Within PBEsol on HSE06 geometries, Tc on Zr's site in monoclinic ZrO2 [P21/c] (charge 0, spin 3/2, about C1 symmetry, nucleus: Tc with 6 O at 1.94 to 2.16 Å, part of the defect and with the most spin) (remark: transition-metal guests' couplings missed their lab check; the orbital term is left out, and may be large) is found to have an isotropic ⁹⁹Tc hyperfine coupling a of -223 MHz and an axial ⁹⁹Tc hyperfine coupling b (A∥ = a + 2b) of 8.90 MHz.